CdCu2O4 (#88); r2SCAN; heat of formation: -0.9 eV atom⁻¹
AlPb2Ti5 (#140); r2SCAN; heat of formation: -0.2 eV atom⁻¹
AsCuPdSe2 (#14); r2SCAN; heat of formation: -0.2 eV atom⁻¹
Ba3O9Sb2Sr (#2); r2SCAN; heat of formation: -2.5 eV atom⁻¹
C2HfN4 (#60); r²SCANh; heat of formation: -0.6 eV atom⁻¹
In7N8Y (#8); r2SCAN; heat of formation: -0.3 eV atom⁻¹
CuMg3Cr8F48 (P-1); r²SCAN+U+rVV10; heat of formation: -2.5 eV atom⁻¹
Lu5Te7 (C2/m); r2SCAN; heat of formation: -1.5 eV atom⁻¹
K2Pt3SnSe6 (P-3m1); r²SCAN+rVV10; heat of formation: -0.8 eV atom⁻¹
AuTe2Y (#156); r²SCAN+rVV10; heat of formation: -1.0 eV atom⁻¹
NaSe2Sm (#166); r²SCAN+rVV10; heat of formation: -2.0 eV atom⁻¹
Cu2GeHgSe3Te (#8); HSE06; heat of formation: -0.3 eV atom⁻¹